r²SCAN+rVV10 gives C16H13Cl2P (P-1) an effective mass of electrons at an angle of 19° to the normal of the (100) plane of 1.8 m_e, an effective electron mass along a direction 21° from [010] of 4.2 m_e and a m<sub>e</sub>* at 3° from c of 13 m_e.
r²SCAN shifted to the HSE06 gap predicts that monoclinic V<sub>2</sub>NaSbO<sub>8</sub> (No. 12) has a threshold energy for direct absorption of 1 per micrometer of 4.55 eV, a calculated absorption onset relative to the band gap of 0.31 eV, a threshold energy for direct absorption of 10 per micrometer of 5.04 eV, a direct optical absorption coefficient α at λ = 589 nm of 0.00 per μm and an ideal solar conversion efficiency of a 0.5 micron thick PV cell without phonon-assisted absorption of 0.0 %.